When VIn2AlO6 (space group R3) is calculated with LAK, the net spin moment is 0.20 μB per atom.

We ran PBEsol on FeO6RuSb2 (space group Cm, no. 8) (-3% uniaxial strain along [100]) and found that its net spin moment is 0.45 μB per atom.